Calculated properties

Q: What does HSE give for a substitutional C impurity at the O site complexed with a substitutional Si impurity at the Zr site in baddeleyite (ZrO2) (remark: shallow levels aren't counted)?
A: The minimum stable defect charge q is -2 e.

Task: estimate the r²SCAN result for P on Si's site next to P on Si's site in beta-Si3N4 (P63/m) (remark: P_Si–P_Si(-6) may not be converged; some electrons of P_Si–P_Si(-6) may be the host's own).
Answer: metastable transition level ε(5-/6-) measured from the VBM 4.43 eV

Task: estimate the r2SCAN+rVV10 with HSE06 band edges result for H vacancy in Cd(CH4N2S)2(SCN)2·2H2O (P-1) (site 2i at 0.07 0.38 0.34) (remark: further charges may be stable).
Answer: number of unpaired electrons (q = +1) 0.00, number of unpaired electrons (q = 0) 1 and number of unpaired electrons (q = -1) 0.00

Q: What does HSE give for a vacancy on the Sr sublattice in Ga2 Ge2 O8 Sr1 (P2_1/c) (remark: further charges may be stable)?
A: The transition level ε(2+/+) measured from the VBM is 0.45 eV, the transition level ε(2+/+) measured down from the CBM is 4.70 eV, the transition level ε(+/0) measured from the VBM is 1.06 eV, the donor ionization energy (+/0) is 4.08 eV, the acceptor ionization energy (0/-) is 1.16 eV and the transition level ε(0/-) measured down from the CBM is 3.98 eV.